Calculated properties

the transition state for diffusion of B into the Al/Ni-terminated NiAl(110) surface, 1.4 B atoms/nm², between its most stable site on the surface and that up to 2.15 Å deep
functional: rev-vdW-DF2
vibrational frequency of B in the fixed host (lower of two modes across the path): 598 cm⁻¹
vibrational frequency of B in the fixed host (higher of two modes across the path): 652 cm⁻¹